DFT results

Crystal  Symmetry  Functional  Remark  ΔEf [eV/atom]
VAlO₄  Cmcm  r2SCAN  -  -2.88
Ag2CdSiTe4  I-42m  r2SCAN  -  -0.22
Al₃RhRu₂  P4/mmm  LDA  doubtful: it includes the strain energy of another functional's geometry  -0.81
Au₂IrMg₃  P4/mmm  HSE06  doubtful: it includes the strain energy of another functional's geometry  -0.53
SnGa₃Pd  P2₁/m  r2SCAN+SOC  doubtful: it includes the strain energy of another functional's geometry  -0.18
SnAu₂Ba  R3̄m  HSE06  doubtful: it includes the strain energy of another functional's geometry  -0.56
Li₂Cs₂SiO₄  P1̄  PBEsol  -  -2.27
Y2PtAs2  P63mc  PBEsol  -  -1.36
double perovskite MoNiBa₂O₆  -  AM05  -  -2.30
Hf3AlN  Cmcm  r2SCAN+D3(BJ)-ATM  -  -1.07
HfTi2AlN  Cmcm  TM  doubtful: it includes the strain energy of another functional's geometry  -1.04
Ti₄Hf₃CN₆  R3m  TM  doubtful: it includes the strain energy of another functional's geometry  -1.73
CaYPt4In2  P-6m2  PBEsol  -  -0.83
InCuAg₃  Pnma  r2SCAN  -  0.01
NiFeCaAs₂  I4̄m2  PBEsol  not the ground state  -0.63
NiBa₂F₆  P3̄m1  HSE06  -  -3.51
BaNa₄As₂  R3̄m  r2SCAN  -  -0.76
TiHfSc₃N₄  C2/m  PBEsol  -  -1.81
CuNiZr₄  I422  r2SCAN  -  -0.21
SnTiSc₂N  P4/mmm  r2SCAN  -  -1.18
Sr₂B₄SnPbS₁₂  P1̄  BEEF-vdW  doubtful: it includes the strain energy of another functional's geometry  -0.73
AlZn₂BaGe  I4mm  MACE-MPA-0 (machine-learned potential)  -  -0.31
CaZnPb  P63mc  r2SCAN  -  -0.49
NiCo₂TiSi₂  Pmn2₁  HSE06  doubtful: it includes the strain energy of another functional's geometry  -0.43
ScLuC₃N₆  R3  HSE06  -  -0.81
Sn₄O₃Se₃Te₂  Pm  r2SCAN+rVV10  -  -0.65
Cu₄MgCa₂  I4/mcm  PBEsol  -  -0.03
CdZn2O3  I4/mmm  PBEsol  -  -1.18
Bi₂RhMg₆  P6̄2m  r2SCAN+SOC  doubtful: it includes the strain energy of another functional's geometry  -0.29
SnPdTe₄  P2₁/c  MS-B86bl  doubtful: it includes the strain energy of another functional's geometry  -0.18
Ir₃Ti₄  P6₃/m  r2SCAN+SOC  doubtful: it includes the strain energy of another functional's geometry  -0.78
TlCd₂AgS₄  I4̄2m  MACE-MPA-0 (machine-learned potential)  -  -0.39